{"compound": "CaCu2SiSe2Te2", "space_group": "C2", "method": "PET-MAD-S 1.6 (machine-learned potential)", "VRH shear modulus G [GPa]": 13.39, "isotropic Young's modulus in the Voigt–Reuss–Hill (VRH) scheme [GPa]": 35.06, "VRH Poisson's ratio": 0.309, "longitudinal sound velocity v_l (polycrystalline) [km/s]": 3.144, "aggregate shear-wave velocity V_S [km/s]": 1.653, "Θ_D (elastic) [K]": 186.3}
{"compound": "Zr₂TiPtSi₄", "space_group": "Pm, No. 6", "method": "PET-OMat-S (machine-learned potential)", "VRH shear modulus G [GPa]": 52.32, "isotropic Young's modulus in the Voigt–Reuss–Hill (VRH) scheme [GPa]": 139.7, "VRH Poisson's ratio": 0.335, "longitudinal sound velocity v_l (polycrystalline) [km/s]": 5.547, "aggregate shear-wave velocity V_S [km/s]": 2.763, "Θ_D (elastic) [K]": 364.2}